DFT results

Formula	Symmetry	System	Functional	Remark	Result
zircon-type VScO4	I41/amd, no. 141	interstitial vanadium, Δμ at the growth limit of lowest defect ΔH_f	r2SCAN with HSE06 band edges	further charges may be stable	formation energy at the VBM for charge state +5 -8.97 eV; formation energy at the VBM for charge state +4 -7.57 eV; formation energy at the VBM for charge state +3 -6.10 eV; formation energy at the VBM for charge state +2 -3.79 eV; formation energy at the VBM for charge state +1 -0.53 eV
Sr3Pd3Zn	Cmcm	(010) surface, ending in 2 Sr over Pd	r²SCAN	-	γ_surf 0.64 J m⁻²
double perovskite MoNiSr2O6(001) surface	I4/m, no. 87	top layer Sr2O2, then NiMoO4, from the bulk band edges	HSE	-	E_vac − E_CBM 1.56 eV
ZnGe0.643Si0.357As2	I-42d	random alloy	HSE	-	calculated bandgap energy 1.36 eV